First-principles data

Task: estimate the PET-OMat-S (machine-learned potential) result for TaZr<sub>2</sub>TiN<sub>4</sub> (space group Pmm2).
Answer: formation energy -1.57 eV/atom